DFT results

Within r²SCAN, an O vacancy with added H near the interface of amorphous SiO2 on amorphous InGaZnO4 (model 2) (1.7 Å into the amorphous SiO2 from interface 1) (remark: one site in one model; one charge is only metastable; the passivant doesn't stay bonded at the defect; a nearby site is lower; a lower state of another sort isn't counted; includes a wider rearrangement of the stack; its depth differs with its charge; the same calculation in HSE06 missed its lab check) is found to have a transition level above valence band of amorphous InGaZnO4 (+1/-1) of 1.59 eV.